At the DFT-HSE06 level, Mg2Cd3SeSTe3 [C2221] shows an energy relative to the composition-weighted average of Mg2Cd3Se2Te3 and Mg2Cd3S2Te3 in their I-4m2 forms of 0.404 meV per atom.